Calculated properties

1. K₂GeBr₄ [C2/m, No. 12], (001) in-plane biaxial strain of +1%, no out-of-plane cell relaxation: r2SCAN meta-GGA energy relative to the unstrained cell 0.770 meV/atom, mean in-plane stress, positive in tension 0.377 GPa
2. SiC [P3m1, No. 156], (112̄0) biaxial strain, ε = +1.5%: Tersoff (force field) energy relative to the unstrained cell 7.938 meV/atom, mean in-plane stress, positive in tension 8.178 GPa
3. monoclinic ZrO₂ [P2₁/c, No. 14], under uniaxial strain of -3.6% in the [010] direction: DFT (PBEsol) energy relative to the unstrained cell 10.25 meV/atom, uniaxial stress, positive in tension -7.603 GPa
4. Ga₃InP₃Sb [R3m, No. 160], (0001) biaxial strain, ε = +0.5%: DFT-LDA energy relative to the unstrained cell 0.568 meV/atom, mean in-plane stress, positive in tension 0.778 GPa
5. CdAlSbSe [R3m], -2.4% biaxial strain in the (0001) plane: DFT-LDA energy relative to the unstrained cell 11.19 meV/atom, mean in-plane stress, positive in tension -2.760 GPa
6. GaS [R3m, No. 160], (0001) biaxial strain, ε = +3%: r²SCAN+D4 energy relative to the unstrained cell 16.30 meV/atom, mean in-plane stress, positive in tension 3.965 GPa
7. Zn₃HgSeTe₃ [Pmm2, No. 25], [100], [010] shear strain component = +2.25%: r²SCAN+D3(BJ)-ATM energy relative to the unstrained cell 0.627 meV/atom, shear stress 0.317 GPa
8. R-Nb₂O₅, under uniaxial strain of +2% in the [010] direction: TM energy relative to the unstrained cell 3.504 meV/atom, uniaxial stress, positive in tension 4.180 GPa
9. ordered MgSe₀.₅Te₀.₅ [R3m, No. 160], (0001) biaxial strain, ε = -3.6%: DFT (PBEsol) energy relative to the unstrained cell 17.78 meV/atom, mean in-plane stress, positive in tension -2.742 GPa
10. L10 PtCo, ε = +2% along [001], all other strain components zero: MEAM (force field) energy relative to the unstrained cell 4.230 meV/atom, uniaxial stress, positive in tension 4.952 GPa
11. AlB₂PAs₂ [Imm2, No. 44], under uniaxial strain of +2% in the [010] direction: DFT (PBEsol) energy relative to the unstrained cell 4.015 meV/atom, uniaxial stress, positive in tension 4.112 GPa
12. Zn₂HgSeTe₂ [Imm2, No. 44], under uniaxial strain of +1% in the [010] direction: PET-MAD-S 1.6+D3(BJ) (machine-learned potential) energy relative to the unstrained cell 0.496 meV/atom, uniaxial stress, positive in tension 0.565 GPa
13. Au₄Sr₄As₃P [Imm2, No. 44], (001) biaxial strain, ε = -1.5%: r2SCAN meta-GGA energy relative to the unstrained cell 2.680 meV/atom, mean in-plane stress, positive in tension -1.133 GPa
14. CaGe₂O₅ [P1̄, No. 2], (100) in-plane biaxial strain of +2%, no out-of-plane cell relaxation: rigid-ion Morse (force field) (remark: doubtful) energy relative to the unstrained cell 10.11 meV/atom, mean in-plane stress, positive in tension 6.580 GPa
15. Cu2CdSiS2Te2 [C2], -1% uniaxial strain along [001]: r²SCAN+D3(BJ)-ATM energy relative to the unstrained cell 0.346 meV/atom, uniaxial stress, positive in tension -0.479 GPa
16. Au₂K₂RbCsSb₂ [Pm, No. 6], (001) biaxial strain, ε = -1%: r2SCAN meta-GGA energy relative to the unstrained cell 0.300 meV/atom, mean in-plane stress, positive in tension -0.129 GPa
17. AlN, [11̄00], [112̄0] shear strain component = +1.5%: PBEsol+D3 energy relative to the unstrained cell 0.880 meV/atom, shear stress 1.820 GPa
18. Ga₃InAs₂Sb₂ [R3m, No. 160], (112̄0) biaxial strain, ε = +3%: PET-OMat-S (machine-learned potential) energy relative to the unstrained cell 14.34 meV/atom, mean in-plane stress, positive in tension 2.603 GPa
19. ZnCs₂F₅ [P4/mmm, No. 123], (001) in-plane biaxial strain of +2%, no out-of-plane cell relaxation: MACE-MPA-0 (machine-learned potential) energy relative to the unstrained cell 2.463 meV/atom, mean in-plane stress, positive in tension 0.766 GPa
20. AlP [P4₂/mnm, No. 136], (100) biaxial strain, ε = +0.5%: DFT (PBEsol) energy relative to the unstrained cell 0.361 meV/atom, mean in-plane stress, positive in tension 0.571 GPa
21. CuBC₄N₄ [P4̄3m, No. 215], (111) in-plane biaxial strain of +2.4%, no out-of-plane cell relaxation: DFT (PBEsol) energy relative to the unstrained cell 7.977 meV/atom, mean in-plane stress, positive in tension 3.263 GPa
22. gamma′-AlNi₃ [Pm3̄m, No. 221], (001) biaxial strain, ε = +1.6%: DFT-LDA (remark: doubtful) energy relative to the unstrained cell 3.256 meV/atom, mean in-plane stress, positive in tension 2.859 GPa
23. chalcopyrite CdGeAs₂, under uniaxial strain of -1.5% in the [110] direction: r2SCAN meta-GGA energy relative to the unstrained cell 1.464 meV/atom, uniaxial stress, positive in tension -1.250 GPa
24. ordered WSe₁.₅Te₀.₅ [P3m1, No. 156], (0001) biaxial strain, ε = -3%: rVV10 energy relative to the unstrained cell 25.55 meV/atom, mean in-plane stress, positive in tension -6.348 GPa
25. CsI2 [C2/m], +2.25% shear strain between [010] and [100]: DFT-LDA energy relative to the unstrained cell 0.212 meV/atom, shear stress 0.062 GPa
26. Ga₅InP₅Sb [P3m1, No. 156], (0001) biaxial strain, ε = +1.2%: GFN1-xTB (tight binding) energy relative to the unstrained cell 3.018 meV/atom, mean in-plane stress, positive in tension 1.659 GPa
27. ordered In₀.₅Al₀.₅P [P3m1, No. 156], (0001) biaxial strain, ε = -1.5%: PET-MAD-S 1.6+D3(BJ) (machine-learned potential) energy relative to the unstrained cell 5.450 meV/atom, mean in-plane stress, positive in tension -2.601 GPa
28. KRbLaYTe4 [P2/m], +0.8% biaxial strain in the (001) plane: r²SCAN+SOC energy relative to the unstrained cell 0.858 meV/atom, mean in-plane stress, positive in tension 0.441 GPa
29. Zn₃Cd₂S₂Se₃ [Imm2, No. 44], under uniaxial strain of -2.25% in the [010] direction: Stillinger-Weber (force field) energy relative to the unstrained cell 3.315 meV/atom, uniaxial stress, positive in tension -1.962 GPa
30. Bi₂OS₂ [Ibam, No. 72], [100], [001] shear strain component = +4.5%: DFT (PBEsol) energy relative to the unstrained cell 3.029 meV/atom, shear stress 1.069 GPa
31. Ba₂GeO₄ [I4/mmm, No. 139], under uniaxial strain of +2% in the [001] direction: rigid-ion Morse (force field) energy relative to the unstrained cell 2.495 meV/atom, uniaxial stress, positive in tension 2.680 GPa
32. scheelite-type YVO4 [I41/a], -1% biaxial strain in the (100) plane: rev-vdW-DF2 energy relative to the unstrained cell 1.599 meV/atom, mean in-plane stress, positive in tension -2.184 GPa